DFT results

Compound; Space group; Case; Method; Remark; Relative energy E_rel (reference: R3 ordering) [meV atom⁻¹]
rhombohedral Ga3AlO6; R32; R32 ordered phase, 50% dissimilar pairs; PBEsol; -; 5.254
rhombohedral GaAl3O6; R-3; R-3 ordered phase, 12% dissimilar pairs; WC; doubtful: it includes the strain energy of another functional's geometry; 2.778
rhombohedral InGa3O6; R-3; R-3 ordered phase, 12% dissimilar pairs; PBE; -; 1.917
ScAl3O6; R32; R32 order with 38% unlike pairs; SevenNet-0 (machine-learned potential); -; 2.547